Simulation summary

HSE06 on r2SCAN+rVV10 geometries gives a 5-layer stack of H-MoTe2 in AbA BcB CaC BcB CaC stacking (site order: bottom to top, uppercase = anion) (remark: not checked against measurements) a theoretical band gap of 1.33 eV.
HSE06 predicts that polar orthorhombic (Pca21) HfO2 with S on 1.56% of the anion sites (stress-free, Hf32O63S cell) (remark: not checked against measurements) has a theoretical band gap (counting any defect levels) of 5.01 eV.
LDA predicts that RP-phase Sr5Ti4O13 with 1 Hf_Ti per 2 f.u. (zero-stress equilibrium geometry, C2 symmetry) (remark: not checked against measurements) has a theoretical band gap of 1.86 eV.
HSE06 on r2SCAN+rVV10 geometries predicts that a (110) MgO/ZnO superlattice in the rock-salt structure (2 and 2 cation planes in turn, stress-free, space group Pmmn) (remark: not checked against measurements) has a theoretical band gap of 4.38 eV.
HSE06 on r2SCAN+rVV10 geometries gives wurtzite ZnO with 8.33% Be on the cation sublattice (film orientation (0001), biaxial strain -3%, one Zn44Be4O48 SQS, switching path: uniform, via layered hexagonal) a theoretical band gap (at the transition state) of 2.77 eV.
rev-vdW-DF2 with spin-orbit coupling gives HfSSe/SnS2 heterobilayer (top/bottom) in AbC/AcB stacking, upper layer S-Hf-Se bottom to top (stacking notation starts at the bottom, capitals mark anions, common in-plane lattice imposed on the layers) (remark: not checked against measurements) a theoretical band gap of 0.32 eV.
PBEsol gives (Y, W) co-doped monoclinic Hf0.5Zr0.5O2 (P21/c) with 6.25% Y and 3.12% W on the cation sites (unstressed, disorder represented by a single Zr15Hf14Y2WO64 quasirandom cell) (remark: not checked against measurements) a theoretical band gap (counting any defect levels) of 2.46 eV.
PBEsol gives antipolar orthorhombic (Pbca) ZrO2 with Sc on 12.5% of the cation sites and compensating vacancies on 3.12% of the O sites (clamped to the polar phase's (111) plane at +2% biaxial strain, in its own lowest orientation, one quasi-random Zr28Sc4O62 cell) (remark: not checked against measurements) a theoretical band gap (counting any defect levels) of 3.61 eV.
HSE06 gives the P21/c monoclinic phase of ZrO2 with Pr dopants at 18.8% of cation sites and charge-neutralizing O vacancies at 4.69% of sites (unstressed, disorder represented by a single Zr26Pr6O61 quasirandom cell) (remark: not checked against measurements; 4f levels left out) a theoretical band gap (counting any defect levels) of 5.35 eV.
HSE06 gives wurtzite GaN with Be on 8.33% of the cation sites and Hf on 8.33% of the cation sites (stress-free, one quasi-random Ga40Be4Hf4N48 cell) (remark: this method missed its lab check) a theoretical band gap (counting any defect levels) of 3.21 eV.
HSE06 on r2SCAN+rVV10 geometries predicts that layered hexagonal phase of ZnO with a cobalt cation fraction of 4.17%, constrained to stay flat (unstressed, disorder represented by a single Zn46Co2O48 quasirandom cell) (remark: this method missed its lab check) has a theoretical band gap (counting any defect levels) of 2.15 eV.
HSE06 on r2SCAN+rVV10 geometries gives polar orthorhombic (Pca21) HfO2 with Be on 3.12% of the cation sites and compensating vacancies on 1.56% of the O sites ((111) film at 0% biaxial strain, one quasi-random Hf31BeO63 cell, uniform polarization reversal through the tetragonal structure) (remark: the tetragonal structure is distorted) a theoretical band gap (at the transition state) of 6.03 eV.
r2SCAN+rVV10 gives the P21/c monoclinic phase of Hf0.25Zr0.75O2 with Ca dopants at 3.12% of cation sites and charge-neutralizing O vacancies at 1.56% of sites (unstressed, disorder represented by a single Zr24Hf7CaO63 quasirandom cell) (remark: not checked against measurements) a theoretical band gap (counting any defect levels) of 4.07 eV.
HSE06 on r2SCAN+rVV10 geometries predicts that polar orthorhombic (Pca21) Hf0.5Zr0.5O2 with Ce on 12.5% of the cation sites (Hf14Zr14Ce4O64 SQS (one configuration), (111) film strained biaxially by -2%, collective polarization reversal, anions crossing the cation planes, Pbcm-mediated) has a theoretical band gap (at the transition state) of 3.95 eV.
PBEsol gives HfO2 + 6.25 at.% Nd (cation basis), orthorhombic Pbca, antipolar, with 1.56% of O sites empty to balance the dopant charge (in-plane lattice fixed to the polar phase's (111) plane at +2% biaxial strain, most stable orientation of this phase, one Hf30Nd2O63 special quasirandom structure) (remark: not checked against measurements; 4f levels left out) a theoretical band gap (counting any defect levels) of 4.15 eV.
HSE06 on r2SCAN+rVV10 geometries gives wurtzite-type Al0.75Sc0.25N doped with hafnium on 4.17% of the cation sites and carbon on 4.17% of the anion sites (unstressed, disorder represented by a single Al34Sc12Hf2C2N46 quasirandom cell) (remark: this method missed its lab check) a theoretical band gap (counting any defect levels) of 3.87 eV.
LDA predicts that layered hexagonal phase of Zn0.67Mg0.33O with a calcium cation fraction of 4.17%, constrained to stay flat (unstressed, disorder represented by a single Zn30Mg16Ca2O48 quasirandom cell) (remark: the same calculation in HSE06 missed its lab check) has a theoretical band gap (counting any defect levels) of 1.53 eV.
HSE06 predicts that strontium-doped Hf0.25Zr0.75O2 in the polar Pca2_1 phase, Sr on 6.25% of cation sites with compensating V_O on 3.12% of O sites (unstressed, disorder represented by a single Zr23Hf7Sr2O62 quasirandom cell) (remark: not checked against measurements) has a theoretical band gap (counting any defect levels) of 5.12 eV.
LDA predicts that a Janus WSSe homobilayer with atomic sequence Se-W-S-S-W-Se and stacking sequence AbA BcB from bottom to top (under +4% biaxial strain, stacking listed bottom to top, anions in uppercase) (remark: not checked against measurements) has a theoretical band gap of 0.31 eV.
HSE06 on r2SCAN+rVV10 geometries predicts that wurtzite ZnS with 41.7% Cd on the cation sublattice (fully relaxed, one Zn28Cd20S48 SQS, uniform switching through the layered hexagonal (P6_3/mmc) structure) has a theoretical band gap (at the transition state) of 2.52 eV.
HSE06 on r2SCAN+rVV10 geometries predicts that monoclinic (P21/c) ZrO2 with S on 6.25% of the anion sites (no external stress, supercell composition Zr32O60S4) (remark: not checked against measurements) has a theoretical band gap (counting any defect levels) of 3.37 eV.
r²SCAN predicts that AlN with dual cation substitution by Mg (16.7%) and Ti (16.7%) in the layered-hexagonal (h-BN-type) phase, layers held planar (Al32Mg8Ti8N48 SQS supercell, one configuration, coherent with wurtzite (0001) at -2% biaxial strain) (remark: the same calculation in HSE06 missed its lab check) has a theoretical band gap (counting any defect levels) of 0.74 eV.
HSE06 on r2SCAN+rVV10 geometries predicts that (Sc, W) co-doped monoclinic ZrO2 (P21/c) with 12.5% Sc and 6.25% W on the cation sites (unstressed, disorder represented by a single Zr26Sc4W2O64 quasirandom cell) (remark: not checked against measurements) has a theoretical band gap (counting any defect levels) of 3.85 eV.
HSE06 on r2SCAN+rVV10 geometries gives calcium-doped ZrO2 in the polar Pca2_1 phase, Ca on 6.25% of cation sites with compensating V_O on 3.12% of O sites ((001) film, +2% biaxial strain, one Zr30Ca2O62 SQS, lowest-barrier unconstrained switching path found, 32 f.u.) (remark: the polar phase is strongly distorted) a theoretical band gap (at the transition state) of 5.12 eV.